DFT results

Crystal	Case	Method	Remark	Result
SrTiO3 with an amorphous structure	reaction Ti-O + NH3 → Ti-NH2 + H-O of one molecule with one Ti-O bond, at one 1.78 Å bond picked as typical, with the attacked Ti bonded to 4 O, and the leaving O to 1 Ti and 3 Sr at angles of 99°, 108° and 133° to the bond, with the molecule beside it, before it reacts	r2SCAN+rVV10	a learned potential made the glass; other bonds change too	Bader atomic charge Q of the attacked titanium centre 2.15 e; QTAIM charge of the leaving O atom -1.27 e; Bader charge of the nitrogen from the molecule -1.45 e; transferred-H Bader charge 0.48 e
TiSi2O6 with an amorphous structure	reaction Ti-O + NH3 → Ti-NH2 + H-O of one molecule with one Ti-O bond, at one 1.82 Å bond picked for a low transition state, with the attacked Ti bonded to 6 O, and the leaving O to 1 Si and 1 Ti at an angle of 140° to the bond, before the molecule comes	r2SCAN+rVV10	a learned potential made the glass	Bader atomic charge Q of the attacked titanium centre 2.30 e; QTAIM charge of the leaving O atom -1.37 e